Sn2Ge3Si3 (P3m1, No. 156) (under 4 GPa pressure) was studied in PET-OMAD-S (machine-learned potential), where its minimum optical phonon frequency ω_min at the Γ point (imaginary modes negative) equals 20.95 cm^-1.
Sr2HfZrO6 (I4/m, No. 87) was studied in MACE-MPA-0 (machine-learned potential), where its minimum optical phonon frequency ω_min at the Γ point (imaginary modes negative) equals -84.94 cm^-1.